| crystal | space group | case | functional | result |
|---|---|---|---|---|
| Sc3PTe | P-1 | neutral Sc vacancy (site 1 of 3), 30-atom cell | PBEsol | electronic density of states near the Fermi level (within about 0.4 eV) 0.789 states/eV per atom |
| MgIrZn | Imma | Au substituting for Ir, 8.33% Au | HSE12 | electronic density of states near the Fermi level (within about 0.4 eV) 0.298 states/eV per atom |
| Cu3Au-type TiPt<sub>3</sub> | - | Pb<sub>Pt</sub>, sublattice concentration 1/24 | LDA | electronic density of states near the Fermi level (within about 0.4 eV) 0.963 states/eV per atom |
| ZrIrRhIn | I-4m2, No. 119 | Cu<sub>Ir</sub>, sublattice concentration 1/8 | HSE12s | electronic density of states near the Fermi level (within about 0.4 eV) 0.272 states/eV per atom |
| Ti<sub>8</sub>Nb<sub>2</sub>C<sub>7</sub>N | Cc, No. 9 | pair in the far arrangement | AM05 | electronic density of states near the Fermi level (within about 0.4 eV) 0.385 states/eV per atom |
| CsCl-type TiRu | - | Sc<sub>Ru</sub>, 25% Sc doping | PBEsol | electronic density of states near the Fermi level (within about 0.4 eV) 0.948 states/eV per atom |
| Ti3Co5 | Pbam | neutral H interstitial, 32-atom cell | SOGGA | electronic density of states near the Fermi level (within about 0.4 eV) 0.949 states/eV per atom; spin polarisation of the electronic states near the Fermi level -17.33 %; total spin magnetic moment of the cell 5.633 Bohr magnetons; maximum atom-resolved spin moment 0.728 Bohr magnetons |
| Co<sub>5</sub>Ag<sub>3</sub> | Cmmm, No. 65 | - | HISS | electronic density of states near the Fermi level (within about 0.4 eV) 0.159 states/eV per atom; spin polarisation of the electronic states near the Fermi level 27.51 %; maximum atom-resolved spin moment 1.994 Bohr magnetons |
| Ba2ScIrO6 | Fm-3m | Br substituting for O, 1 in 18 | optPBE-vdW | electronic density of states near the Fermi level (within about 0.4 eV) 0.444 states/eV per atom; spin polarisation of the electronic states near the Fermi level -22.92 %; total spin magnetic moment of the cell 3.609 Bohr magnetons; maximum atom-resolved spin moment 0.862 Bohr magnetons |
| LuCuAs<sub>2</sub> | P4/nmm, No. 129 | Co<sub>Cu</sub>, sublattice concentration 1/8 | r2SCAN | electronic density of states near the Fermi level (within about 0.4 eV) 0.249 states/eV per atom; spin polarisation of the electronic states near the Fermi level -12.78 %; total spin magnetic moment of the cell 2.292 Bohr magnetons; maximum atom-resolved spin moment 1.875 Bohr magnetons |
| L12 Pt<sub>3</sub>Sn | Pm-3m, No. 221 | - | HSE06 | electronic density of states near the Fermi level (within about 0.4 eV) 0.243 states/eV per atom |
| Ti2CrMoC4 | P-1 | neutral Ti vacancy, 32-atom cell | HISS | electronic density of states near the Fermi level (within about 0.4 eV) 0.154 states/eV per atom; spin polarisation of the electronic states near the Fermi level -3.02 %; total spin magnetic moment of the cell 0.680 Bohr magnetons; maximum atom-resolved spin moment 2.409 Bohr magnetons |
| TaPt<sub>2</sub> | Pnma, No. 62 | - | PBEsol | electronic density of states near the Fermi level (within about 0.4 eV) 0.552 states/eV per atom; modulus of rigidity (Hill average) 103.6 GPa; Hill-averaged Young's modulus 276.5 GPa; VRH Poisson's ratio 0.335; polycrystalline longitudinal sound velocity 4.540 km s⁻¹; v<sub>t</sub> (polycrystal) 2.264 km s⁻¹ |
| Sc2Zn2Sn | P4/mbm | neutral Sc-on-Zn antisite, 30-atom cell | r2SCAN | electronic density of states near the Fermi level (within about 0.4 eV) 0.515 states/eV per atom |
| YTaN<sub>2</sub> | R-3m, No. 166 | - | r2SCAN+rVV10 | electronic density of states near the Fermi level (within about 0.4 eV) 0.319 states/eV per atom |
| La<sub>4</sub>PtSeTeS | Imma, No. 74 | - | PBEsol | electronic density of states near the Fermi level (within about 0.4 eV) 0.673 states/eV per atom; mixing energy relative to La<sub>4</sub>PtSeS<sub>2</sub> and La<sub>4</sub>PtSeTe<sub>2</sub> in the Imma structure 66.81 meV/atom |
| Y<sub>2</sub>Pd<sub>5</sub>Ag | I4/mmm, No. 139 | Y<sub>Pd</sub><sup>0</sup> (next to 8 Pd and 4 Y), 32-atom supercell | HSE06 | electronic density of states near the Fermi level (within about 0.4 eV) 0.236 states/eV per atom |
| VNiSi | P3m1, No. 156 | As<sub>Si</sub> (next to 4 Ni), sublattice concentration 1/12 | PBEsol | electronic density of states near the Fermi level (within about 0.4 eV) 0.813 states/eV per atom; spin polarisation of the electronic states near the Fermi level -2.43 %; total spin magnetic moment of the cell 3.214 Bohr magnetons; maximum atom-resolved spin moment 0.430 Bohr magnetons |
| SrPt<sub>4</sub>Ga<sub>2</sub>Al | R-3m, No. 166 | - | r2SCAN+SOC | electronic density of states near the Fermi level (within about 0.4 eV) 0.356 states/eV per atom |
| Hf<sub>6</sub>PdGa<sub>2</sub> | P-62m, No. 189 | - | HSE06 | electronic density of states near the Fermi level (within about 0.4 eV) 0.613 states/eV per atom |
| Hf4SbAs2P | P-6m2 | - | rev-vdW-DF2 | electronic density of states near the Fermi level (within about 0.4 eV) 0.301 states/eV per atom |
| AgIn<sub>4</sub>SbSe<sub>8</sub> | R3m, No. 160 | v<sub>Se</sub><sup>0</sup> (next to 1 Ag and 3 In), 28-atom supercell | r2SCAN | electronic density of states near the Fermi level (within about 0.4 eV) 0.207 states/eV per atom |
| Y2Cu4AlGe3 | C222 | - | r2SCAN | electronic density of states near the Fermi level (within about 0.4 eV) 0.298 states/eV per atom |
| La<sub>4</sub>GeAs<sub>2</sub> | I-42d, No. 122 | In<sub>Ge</sub>, sublattice concentration 1/4 | LDA | electronic density of states near the Fermi level (within about 0.4 eV) 0.766 states/eV per atom |